First-principles data

We ran r2SCAN+rVV10 on a surface Mo atom (bonded to 2 O and 10 Mo, and to N of the adsorbate; 1.1 Å below the adsorbate-free surface's top heavy atom) beside the adsorbed product of the step N2H4 → NHNH2* + H* (N2H4 dissociates at a bond to H) on Mo(110), with half a layer of O in threefold hollows (2×1) (coverage 0.89 per nm²) (remark: the product may have lower forms) and found that its shortest bond length Mo-O is 2.05 Å, its longest bond length Mo-O is 2.10 Å, its shortest bond length Mo-Mo is 2.63 Å, its longest bond length Mo-Mo is 3.17 Å and its bond length Mo-N (to the adsorbate) is 2.16 Å.